At the HSE06 ΔSCF on r²SCAN+rVV10 geometries level, a surface Hf atom (bonded to 6 O and H, and to C of the adsorbate; 1.5 Å below the adsorbate-free surface's top heavy atom; one of 2 alike) beside intact adsorbed AlMe3 on hydroxylated monoclinic HfO2(-111) surface (2.3 terminal OH/nm², 2.3 bridging OH/nm²) (surface coverage 0.76 nm⁻²) (remark: its lab check passed, but had no case like this; its calibration, in a metal, may not carry over; less sure for a transition metal in a compound) shows a Hf 4f7/2 binding energy (referenced to the vacuum level of the adsorbate-free surface, calibrated to one measured line) of 21.34 eV.
According to rev-vdW-DF2, adsorbed 1,3-C6H8 (cyclohexadiene) on Mo(321) (chd: 1,3-cyclohexadiene) has a ΔZPE of adsorption of -0.02 eV, a net adsorbate charge (Bader partitioning of the electron density) of -0.76 e, a ΔΦ_ads at an area of 1.11 nm² per adsorbate of -0.50 eV and a highest adsorbate normal-mode frequency (harmonic approximation) of 3069 cm^-1.
According to r²SCAN+rVV10, one He atom in densified form of amorphous SiO2 (site of lowest insertion energy in one supercell, nearest atom of the unperturbed glass 3.01 Å from its center, tightest contact He–O 3.01 Å) (remark: not checked against measurements; the glass is a bond-switching model) has an incorporation energy relative to the isolated gas species (negative if bound) of -0.05 eV and a zero-point energy correction to the solution energy of 0.02 eV.
According to LAK on r²SCAN geometries, an O atom (bonded to 1 In, 1 Ga and 2 Zn at 1.86 to 2.29 Å) in a-InGaZnO4 model prepared by cooling at 270 K/ps (defect-free, melt-quenched sample 6) (remark: such values missed their lab check; a learned potential made the glass) has a ¹⁷O quadrupole coupling constant (C_Q) of -3.09 MHz.
At the LAK on r²SCAN geometries level, a Zn atom (bonded to 4 O; to 5 O without the defect; 2.02 Å from the defect) at an O vacancy (charge 0; the missing O was bonded to 1 In, 2 Ga and 1 Zn; nearest metals Ga at 1.5 Å, In at 1.9 Å, Zn at 2.0 Å, Ga at 2.4 Å and In at 3.2 Å) in amorphous mixed oxide of indium, gallium and zinc in the atomic proportions 2:1:3 (remark: such values missed their lab check; a learned potential made the glass) shows a QCC C_Q for Zn-67 of 13.6 MHz.
According to PBEsol + Landauer transport, the bcc W(110) / 15.8 O atoms per nm² / bcc W(110) junction (listed from the bottom up, close-packed rows parallel) (remark: the same calculation in r2SCAN missed its lab check on sharp joins of pure metals; an idealized interface) has an areal resistance of 4.32 fΩ m², a mean probability of electron backscattering at the interface of 79.3 % and a ballistic Landauer conductance per unit area of 0.1838 ×10¹⁵ S/m².
According to transition-state theory on optB88-vdW//r²SCAN+rVV10, the reaction EtSH → SEt* + H* (by S-H scission; EtSH = ethanethiol) on Ru(0001) (clean surface) (1.01 nm² supercell, gas pressure 10 Pa) (remark: r2SCAN+rVV10 missed its lab check on sticking probabilities; with estimated vibrations) has a log10 of net reaction events per site per second at 150 °C, disregarding competing reactions of 4.5, a log10 of net reaction events per site per second at 250 °C, disregarding competing reactions of 4.5, a log10 of net reaction events per site per second at 350 °C, disregarding competing reactions of 4.4 and a log10 of net reaction events per site per second at 450 °C, disregarding competing reactions of 4.4.
At the ωB97M-V//r²SCAN+rVV10 level, the reaction O-H* + MoOF4 → O-MoF4(OH)* on native oxide of molybdenum, modeled as amorphous MoO3 with 4.1 OH per nm² (1.46 nm² periodic slab model) (remark: not checked against measurements; one patch of a glass that a learned potential made) shows an energy change of reaction from isolated reactants to adsorbed products of 0.09 eV.